First-principles data

Task: estimate the r²SCAN ΔSCF on r²SCAN+rVV10 geometries result for an S atom (bonded to H and C, and to In of the surface) of intact adsorbed EtSH on bare (110) face of InP (areal coverage of 0.68 per square nanometer) (remark: its lab check passed, but had no case like this).
Answer: core-level S 2p3/2 binding energy (from the vacuum level of the adsorbate-free surface, calibrated to one measured line) 168.67 eV

Task: estimate the rev-vdW-DF2 result for the reaction SiBrI3* → SiBrI2* + I* on Si-terminated Mo3Si(110) (remark: this method missed its lab check; the barrier may be too low, as DFT didn't follow the whole path; it probably has a faster way to split).
Answer: activation barrier from the adsorbed reactant 0.18 eV and energy of the transition state relative to the gas-phase reactant -2.31 eV

Task: estimate the optB88-vdW//r²SCAN+rVV10 result for the reaction O-H* + HfCp2Me2 → O-Hf(C5H5)Me2* + CpH (HfCp2Me2 = bis(cyclopentadienyl)dimethylhafnium) at a full inhibitor layer of trimethoxy(propyl)silane (bound by Si(nPr)(OMe)3 + H* → SiC5H13O2* + CH4O; 2.5 per nm²), less one molecule per cell, on a-HfO2 slab with 6.7 surface OH per nm² (1.19 nm² supercell) (remark: not checked against measurements; from a constrained structure, not a true saddle; one patch of a glass that a learned potential made).
Answer: transition-state energy (relative to the separated reactants) 1.46 eV, activation barrier (from the adsorbed state) 2.73 eV and shift of the transition-state energy by the inhibitor (inhibited less uninhibited surface, each at its best site) 1.55 eV

Task: estimate the PBEsol (partly with r²SCAN force constants) + T-matrix and Boltzmann transport result for the point defect Zn_i in 4H-silicon carbide (P63mc) (4H host, orientation-averaged, defect in the +2 charge state, scattering by free electrons and holes omitted) (remark: the same calculation in r2SCAN missed its lab check on dopants that give free carriers; the defect's scattering is probably a little low).
Answer: threshold defect concentration (lowering the lattice thermal conductivity at 300 K by 10%) 2e+18 cm⁻³ and threshold defect concentration (lowering the lattice thermal conductivity at 300 K by 50%) 4.5e+19 cm⁻³

Q: What does a collision-limit estimate on ωB97M(2)//PBE0-D3(BJ) give for the gas-phase reaction Zr(CF3)(OMe)3 → Zr(CF3)(OMe)2 + OMe (remark: not checked against measurements; a species has a lower, rearranged form)?
A: The log10 of an upper bound on the high-pressure rate constant in s⁻¹ (200 °C) is -33.7, the log10 of an upper bound on the high-pressure rate constant in s⁻¹ (300 °C) is -24.3 and the log10 of an upper bound on the high-pressure rate constant in s⁻¹ (400 °C) is -17.8.

Task: estimate the DFT-r2SCAN result for the point defect Si_i in argutite (germanium dioxide).
Answer: Bader charge of the Si atom (defect charge +4) 3.32 e and Bader charge of the Si atom (defect charge +2) 3.19 e

Q: What does ωB97X-D3(BJ) give for the reactant complex of the gas-phase ligand exchange ScCl3 + Zn(C2H5)2 → Sc(C2H5)Cl2 + Zn(C2H5)Cl (singlet)?
A: The Zn-Cl distance (bond that the reaction forms) is 2.64 Å and the Zn-Cl Mayer bond order (bond that the reaction forms) is 0.24.

Task: estimate the RPBE-D3//r²SCAN+rVV10 result for the SiCl4 adsorption complex on OH-covered amorphous Al2O3, with 7.2 OH groups/nm² (undissociated, 0.90 molecules/nm²) (remark: not checked against measurements; one small patch, and a learned potential made the glass; the surface is metastable, as it has a lower form; a bond of the surface opens).
Answer: adsorption energy (negative if bound) -0.49 eV

Q: What does r²SCAN+rVV10 give for t-phase Hf0.5Zr0.5O2 (P42/nmc) with 12.5% B (cation-site basis) and 3.12% compensating O vacancies (O-site basis) (fully relaxed Hf14Zr14B4O62 supercell, one special quasi-random structure) (remark: the tetragonal cell is distorted, and is tetragonal only on average)?
A: The effective coordination number of O is 2.7 and the mean bond length of O is 1.967 Å.

Q: What does HSE06 on r²SCAN geometries give for an In atom (bonded to 4 O; to 5 O without the defect; 3.07 Å from the defect) at an O vacancy holding one H (charge +1; as H on metal; the missing O was bonded to 4 In; nearest metals In at 2.2 Å, In at 2.2 Å, In at 2.5 Å, In at 3.1 Å and Zn at 3.4 Å) in amorphous oxide with a metal composition of In:Ga:Zn = 10:1:1 (remark: such values missed their lab check, which had only other elements; a learned potential made the glass)?
A: The quadrupole coupling C_Q of ¹¹⁵In is -361 MHz.

Task: estimate the r²SCAN+rVV10//rev-vdW-DF2 result for splitting of Ir(CH2CHCH2)(CO)3* into co-products Ir(CH2CHCH2)(CO)2* and CO* on the (111) face of iridium (remark: this method puts whole depositions too far uphill; a bond is so stretched that an adsorbate may be little more than its pieces; a ligand is bound by another atom than usual).
Answer: reaction energy (each species adsorbed separately) -0.82 eV

Task: estimate the RPBE//r²SCAN+rVV10 result for the etch step *AlF2 + *F → AlF3(g) (the Al is an adatom, and takes F from the terrace) on RuAl(110) with 4.0 F per nm² on its terrace (1.00 nm² cell) (remark: not checked against measurements; its electronic state is in doubt; r2SCAN+rVV10's magnetism here may be an artefact).
Answer: activation barrier 0.31 eV, reverse barrier (from the adsorbed products) 0.67 eV and overall barrier (largest rise from any state to a later one, desorption included) 0.72 eV

Task: estimate the PBEsol + transition-state theory with r²SCAN vibrations result for HfSi2 (Cmcm) (stoichiometric crystal) (remark: the same calculation in r2SCAN missed its lab check on diffusion in compounds; a lower path may exist).
Answer: Arrhenius activation energy at 300 °C of the net-transport (not tracer) diffusivity of Si (along a) 2.13 eV, log10 of the net-transport (not tracer) diffusivity of Si in cm²/s at 100 °C (along a) -30.3, log10 of the net-transport (not tracer) diffusivity of Si in cm²/s at 300 °C (along a) -20.3 and log10 of the net-transport (not tracer) diffusivity of Si in cm²/s at 400 °C (along a) -17.5

Q: What does PBEsol (partly with r²SCAN force constants) + T-matrix and Boltzmann transport give for Ca on Si's site in beta-Si3N4 (P63/m) (charge -2, no free-carrier scattering, 1e20 defects/cm³, averaged over directions) (remark: the same calculation in r2SCAN missed its lab check on dopants that give free carriers; this method makes the pure crystal's conductivity far too high)?
A: The lattice thermal conductivity at 300 K (with only the defect's mass change) is 151 W/(m K).

Q: What does PBE0-D3(BJ)//ωB97X-D3(BJ) give for the gas-phase dissociative ionization e⁻ + CMe4 → tBu + CH3⁺ + 2 e⁻ (parent molecule: neopentane)?
A: The thermochemical threshold energy at 0 K is 13.46 eV.

Q: What does ωB97M-V/SMD//B3LYP-D4 give for the second intermediate in the aqueous oxidation of the Si-Ge bond of SiH2(OH)-GeH3 (a cluster model of SiGe) by peracetic acid (3 further explicit waters, etchant at 1 mol/L, multistep oxidation; at this point: adduct)?
A: The Si-Ge Wiberg bond order (bond to the leaving group) is 0.96, the intrinsic atomic orbital charge on the central Si is 0.85 e and the intrinsic atomic orbital charge on the leaving Ge is 0.17 e.

Task: estimate the r²SCAN+rVV10 result for anatase TiO2 ((101) film at -0.5% biaxial strain, space group C2/m) (remark: not checked against measurements).
Answer: share of O in the valence band edge 0.97 and share of Ti in the conduction band edge 0.98

Task: estimate the scalar-relativistic PBE0 result for an isolated neutral N–Tl atom pair (lowest-lying state found, measured from the free-atom dissociation limit) (remark: not checked against measurements).
Answer: interaction energy (0.2 Å apart) 8914.5 eV, interaction energy (0.25 Å apart) 5540.4 eV, interaction energy (0.3 Å apart) 3608.1 eV, interaction energy (0.35 Å apart) 2430.8 eV, interaction energy (0.4 Å apart) 1700.6 eV and interaction energy (0.45 Å apart) 1226.6 eV

Q: What does r²SCAN+rVV10//rev-vdW-DF2 give for SiIN(CH3)2(ads) on TiSi2(021) (C49 structure, Si termination, a < c < b) (remark: the same calculation in rev-vdW-DF2 missed its lab check)?
A: The formation energy (against CH4(g), NH3(g), SiH4(g), HI(g) and H2(g)) is -0.37 eV.

Q: What does RPBE at r²SCAN's lattice give for the point defect O_i in zincite (zinc oxide) (charge 0, C1 but nearly Cs symmetry, local vibrational mode: the highest of 4, mainly a stretch of O-O) (remark: its lab check passed, but had no case like this)?
A: The harmonic wavenumber is 910 cm-1.

Task: estimate the RPBE result for copper-vacancy-assisted migration of copper-site magnesium in copper (Cu) (Fm-3m) (path: the lowest for long-range travel) (remark: the same calculation in PBEsol missed its lab check).
Answer: lowest principal value of the saddle's elastic dipole less the ground state's orientation average (positive if it expands the crystal) -1.3 eV, middle principal value of the saddle's elastic dipole less the ground state's orientation average (positive if it expands the crystal) 0.4 eV and highest principal value of the saddle's elastic dipole less the ground state's orientation average (positive if it expands the crystal) 5.2 eV

Q: What does PBEsol + Boltzmann transport with a constant mean free path give for B1 hafnium carbide (relaxed using the r2SCAN functional) (remark: not checked against measurements)?
A: The transverse orbital magnetoresistance Δρ/ρ (averaged over three axes, with field times mean free path at 100 T nm) is 1.7 %, the transverse orbital magnetoresistance Δρ/ρ (averaged over three axes, with field times mean free path at 1000 T nm) is 59 %, the longitudinal orbital magnetoresistance Δρ/ρ (averaged over three axes, with field times mean free path at 100 T nm) is 0.14 % and the longitudinal orbital magnetoresistance Δρ/ρ (averaged over three axes, with field times mean free path at 1000 T nm) is 2.9 %.

Q: What does HSE06 on r²SCAN geometries give for an H atom (of a hydroxyl; nearest O at 0.966 and 2.62 Å; its O has Zn at 2.05 Å (which has 4 O), In at 2.22 Å (5 O), In at 2.25 Å (6 O)) at interstitial H (charge +1; as a hydroxyl; nearest metals Zn at 2.5 Å, In at 2.8 Å, In at 2.8 Å, Ga at 3.0 Å and In at 3.1 Å) in a-InGaZnO4 obtained at a quenching rate of 270 K ps⁻¹ (remark: such values missed their lab check, which had only other elements; a learned potential made the glass)?
A: The quadrupole coupling C_Q of ²H is 0.303 MHz and the field-gradient asymmetry η is 0.02.

Task: estimate the DFT-r2SCAN result for an In atom (neighbours O at 2.03, 2.17, 2.18, 2.18 and 2.20 Å; nearest metal Zn at 2.77 Å; 2.17 Å from the defect) at an O vacancy (charge +1; the missing O was bonded to 1 In, 1 Ga and 1 Zn; nearest metals Zn at 1.7 Å, Ga at 2.0 Å, In at 2.2 Å, Ga at 2.8 Å and Zn at 3.5 Å) in amorphous oxide with a metal composition of In:Ga:Zn = 2:1:1 (remark: a learned potential made the glass; it may ionize in a larger cell; this form is never the stable one in HSE06).
Answer: net s spin on the atom (in its PAW sphere) 0.017 electrons, net p spin on the atom (in its PAW sphere) 0.028 electrons and net d spin on the atom (in its PAW sphere) 0.016 electrons